Calculated properties

Q: What does PBEsol give for CdMg4Te5 (R3m)?
A: The elastic Debye temperature is 176.3 K.

Q: What does PBEsol give for O2SSc2 (P-3m1)?
A: The elastic Debye temperature is 633.9 K.

Task: estimate the PBEsol result for RhPt2Zn (P4/mmm).
Answer: elastic Debye temperature 318.5 K

Task: estimate the PBEsol result for ScSe (P-6m2).
Answer: elastic Debye temperature 411.5 K

Q: What does PBEsol give for In2SSeTe (Cm)?
A: The elastic Debye temperature is 159.9 K.

Q: What does PBEsol give for S4Te3Y4 (C2/m)?
A: The elastic Debye temperature is 258.0 K.

Task: estimate the r2SCAN result for HfPdGe (Pnma).
Answer: elastic Debye temperature 345.9 K

Task: estimate the PBEsol result for CdNaRbTe2 (I-4m2).
Answer: elastic Debye temperature 137.5 K

Task: estimate the PBEsol result for AgGaMg2Se4 (I-42m).
Answer: elastic Debye temperature 217.7 K

Task: estimate the r2SCAN result for Cd2N4SiSn (I-4).
Answer: elastic Debye temperature 451.1 K

Task: estimate the PBEsol result for AuTi2 (I4/mmm).
Answer: elastic Debye temperature 313.2 K

Q: What does HSE06 give for AuBa2 (P-3m1)?
A: The elastic Debye temperature is 93.61 K.

Task: estimate the PET-OMAD-S (machine-learned potential) result for Ag2Ga2SeTe3 (C2).
Answer: elastic Debye temperature 181.7 K

Task: estimate the r2SCAN result for Ag2HgSiSeTe3 (Cm).
Answer: elastic Debye temperature 144.5 K

Q: What does HSE06 give for Ga3V2 (C2/m)?
A: The elastic Debye temperature is 466.5 K.

Task: estimate the PBEsol result for I6K2NaY (R3).
Answer: elastic Debye temperature 103.7 K

Q: What does PBEsol+U+D4 give for CaCu2Se4Si (I-42m)?
A: The elastic Debye temperature is 153.2 K.

Q: What does PBEsol give for GeSi7Sn2 (Imm2)?
A: The elastic Debye temperature is 414.9 K.

Task: estimate the HSE06 result for Pd2PtAl (P4/mmm).
Answer: elastic Debye temperature 305.0 K

Task: estimate the PBEsol result for PtZnIn (F-43m).
Answer: elastic Debye temperature 157.7 K

Task: estimate the PBEsol result for Hf2CGe (R3m).
Answer: elastic Debye temperature 391.8 K

Q: What does PET-OMAD-S (machine-learned potential) give for As3Ga2In4N3 (Pmm2)?
A: The elastic Debye temperature is 293.8 K.

Task: estimate the PBEsol result for Nb3Ta (Cmcm).
Answer: elastic Debye temperature 258.9 K

Q: What does PBEsol give for Ti2Mo2C3 (C2/m)?
A: The elastic Debye temperature is 717.9 K.